Within ωB97X-D3(BJ), the transition state of the gas-phase silylation Sc(Me-amd)Cp2 + SiH4 → Sc(SiH3)Cp2 + HMe-amd (singlet path; HMe-amd: N,N'-dimethylacetamidine, Me-amd: N,N'-dimethylacetamidinate) is found to have a Sc-N distance (breaking bond) of 2.21 Å, a Sc-N Mayer bond order (breaking bond) of 0.77, a H-Si distance (breaking bond) of 1.78 Å, a H-Si Mayer bond order (breaking bond) of 0.40, a Sc-Si distance (forming bond) of 2.91 Å and a Sc-Si Mayer bond order (forming bond) of 0.52.